GeYInSe<sub>4</sub> (I-4m2)
functional: LAK
remark: doubtful: it includes the strain energy of another functional's geometry
formation energy from the elements: -0.8 eV/atom

Hf<sub>2</sub>ZrTiN<sub>4</sub> (Cmmm), at 8 GPa
functional: PET-MAD-S 1.6 (machine-learned potential)
volume per atom: 11 Å³ per atom

NbSiC<sub>2</sub> (R3m)
functional: PBE
calculated density: 4.858 g/cm³
average nearest-neighbor distance: 1.968 angstrom
unit-cell parameter a: 3.208 angstrom
lattice parameter c: 16.69 angstrom
average distance from the Nb site to its 4 nearest neighbors: 2.085 angstrom

Fe<sub>6</sub>Co (C2/m), -1% uniaxial strain along [001]
functional: PBE
magnetization M: 2.3 μB per atom